gaseous Ru(EtCp)(CO)2, name: dicarbonyl(ethylcyclopentadienyl)ruthenium; ωB97M-V without VV10//ωB97X-D3(BJ); dipole moment: 3.08 D
gaseous Sn(SMe)4; PBE0-D3(BJ); dipole moment: 0.01 D; HOMO energy: -6.95 eV; calculated HOMO-LUMO gap: 5.46 eV; zero-point energy: 410.7 kJ/mol; standard entropy at 298 K: 548 J/(mol K); harmonic wavenumber of the strongest infrared band: 369 cm-1